rev-vdW-DF2//r2SCAN+rVV10 run on Ge(100)-(2×1), with one H on each dimer atom, after adsorbing 1.6 HCl per nm², removal of one surface atom as GeH2(g), 1.28 nm² cell (remark: not checked against measurements; a rebuilt layer, which a real surface needn't reach; an upper bound) finished: lowest-energy removal cost among the sites examined, any ligands taken off the surface = 3.28 eV
DFT (PBEsol) run on S diffusion along the Σ7 (321)[-111] symmetric tilt grain boundary in fcc Rh (remark: the same calculation in r2SCAN missed its lab check) finished: ΔE for moving the solute from its most stable bulk Rh site to the segregation site (negative = downhill) = -1.66 eV
HSE06 hybrid DFT run on o-HfO2 (Pca2_1), complex of a magnesium substitutional on hafnium and a zirconium substitutional on hafnium, most stable geometry for each charge state (remark: its two charges lie on unlike sites or axes; not checked against measurements) finished: transition level (0/2-) above Ev = 1.39 eV, linear pressure coefficient of ε(0/-2) − E_VBM = -1 meV/GPa, ∂(E_CBM − ε(0/-2))/∂P = 9 meV/GPa
HSE06 hybrid DFT run on m-ZrO2, arsenic substitutional on oxygen, 3-fold Zr-coordinated O site, mean distance 2.09 Å, total magnetic moment 1 μB for q = 0 and 0 μB for q = -1 (remark: it has rearranged away from the named sites; one charge is never the lowest (negative U); such barriers missed their lab check, and real ones can be far lower) finished: ΔEb for electron capture, q = 0 (classical, from potential energy curves along the configuration coordinate) = 0.28 eV, Marcus-theory energy barrier to electron capture, initial charge 0 = 0.28 eV
binary-encounter-Bethe (BEB) theory on G0W0 levels//ωB97X-D3(BJ) run on gaseous Si(NMe2)3(OiPr), name: tris(dimethylamino)(isopropoxy)silane (remark: not checked against measurements) finished: electron energy at the ionization cross section maximum = 74 eV
r2SCAN+rVV10 run on ZnEt2 adsorbed on GaN(10-10), with one F on each top Ga and one H on each top N, coverage 1.01 per nm², intact finished: surface distortion energy = 0.03 eV, energy cost of distorting the adsorbate from its free geometry to its adsorbed geometry = 0.06 eV, interaction energy of adsorbate and substrate frozen in their adsorbed geometries = -0.97 eV, Ec^nl contribution to E_ads = -0.44 eV
rev-vdW-DF2 run on hydroxylated (101) face of α-cristobalite SiO2 with 4.9 OH nm⁻² present as single silanols, band of the bend of OH bonded to Hf and Si (mixed with the Si-O stretch of OH bonded to Si; bend of OH bonded to Si; the higher in wavenumber of 2 such; 2 modes per cell) at the reacting site before the step Hf-O-H* + SiCl4 → Hf-O-SiCl3* + HCl (earlier: HfCl4 binds at O-H and loses Cl as HCl, then H2O replaces the grafted group's Cl with OH, releasing HCl (three times)), 1.6 nm² supercell (remark: such values missed their lab check in r2SCAN+rVV10) finished: intensity-weighted band centre (harmonic) = 980 1/cm
r2SCAN meta-GGA run on beryllium oxide (BeO) (P6_3mc), WZ, [10-10] tension, other σij = 0 finished: volumetric strain at a tensile strain of 13.2% = 9.2 %, volumetric strain at a tensile strain of 14.1% = 10.0 %, volumetric strain at a tensile strain of 14.6% = 10.5 %, volumetric strain at a tensile strain of 14.8% = 10.8 %, volumetric strain at a tensile strain of 15% = 11.1 %
HSE06 hybrid DFT run on near-interface V_Ga, fully strained (pseudomorphic) Al0.25Ga0.75N on GaN(0001), depth 1.0 Å in GaN, interface 1 = Ga-polar (0001) GaN meeting Al0.25Ga0.75N, 4 N nearest neighbours (remark: one site in one model; shallow levels aren't counted; the defect moves or rebonds away from this site) finished: most stable defect charge state with the Fermi energy at the valence-band maximum of GaN = 3 e, charge state with the lowest formation energy for EF at the CBM of GaN = -3 e
RPBE on r2SCAN+rVV10 geometries run on short-circuited Pd(001)/PbZr0.5Ti0.5O3(001)/Pd(001) capacitor with a tetragonal P4mm film, 16 cation planes thick, ending in (Zr,Ti)O2 below and PbO above, ordered alloy, fcc Pd strained to fit the film, single domain, at the top electrode (remark: the same calculation in r2SCAN+rVV10 missed its lab check; sensitive to the k-mesh; sensitive to spin; an interface reacted; includes any change in the interface's bonding) finished: change in electron Schottky barrier height on polarization reversal (P away from minus toward the electrode) = -0.24 eV
r2SCAN meta-GGA run on titanium aluminum nitride (TiAlN2) (I4_1/amd), interstitial iodine diffusion, at rest I takes a site of N and pushes that atom out, at the highest saddle for diffusion within the (001) plane, I next to 4 N and 3 Al and 4 Ti, host N displaced off the lattice sites (remark: rough, from a coarse k-mesh) finished: defect relaxation volume = 40.5 Å³
HSE06 hybrid DFT run on Al2SiO5/GaN(0001) interface with a nearby oxygen vacancy, 1.5 Å on the Al2SiO5 side of interface 2 (N-face GaN(000-1)/a-Al2SiO5), 2 Al + 1 Si coordinated site (remark: one site in one model) finished: net spin moment, q = 0 = 0.00 μB, shortest Si–Al separation across the vacancy, charge state 0 = 2.69 Å